Crystal, Space group, Theory, Result, observed
TaO(PO4), Pnma, r2SCAN, formation energy per atom -2.8 eV/atom, -
K3NbSe4, I-43m, r2SCAN, formation energy per atom -1.3 eV/atom, -
BaHg2O2, Cmcm, r2SCAN+rVV10, D_calc 8.87 g cm⁻³; ΔE vs. competing phases 55 meV per atom; cohesive energy 3.26 eV/atom, -
ZnAl2Te4 (zinc aluminum telluride), I-4, HSE06, computed energy band gap 2.5 eV, -
Nb4Te2O13(TeO3), P21, r2SCAN+D4, D_calc 5.28 g cm⁻³, -
Ga2O2Se, Cmc21, r2SCAN+D4, net magnetic moment μ 0.0 μB per atom, -
tetragonal BaNi2As2, I4/mmm, r2SCAN, imaginary part of the interband dielectric function averaged over 800–2500 nm 16.0; spectrally averaged (700–1350 nm) volume-normalised absorption of a small nanosphere in water 12.9 μm² per μm³; spectrally averaged (400–700 nm) volume-normalised absorption of a small nanosphere in water 24.1 μm² per μm³, -
C15 YFe2, -, r2SCAN, formation energy per atom 0.0 eV/atom, -
Zn2ZrO4, R-3m, "r2SCAN+rVV10, averaged at 300 K", ⟨m_h*⟩ 1.98 mₑ, -
Li2SrTa2O7, I4/mmm, r2SCAN, average electron effective mass 0.46 mₑ, -
BrCl (bromine monochloride), P3_121, r2SCAN+D4, computed energy band gap 1.7 eV, -
Nd2Ti2O7 (neodymium dititanate), P2_1, PBEsol, D_calc 6.14 g cm⁻³, Nd2Ti2O7 (P21/m): density 5850 kg/m³